DFT results

- BaPb2Cl6 (space group #189): the Wannier-Mott model (on r2SCAN's masses and permittivity) exciton binding energy in the hydrogenic Wannier model 0.306 eV, exciton Bohr radius (Wannier-Mott model) 5.4 Å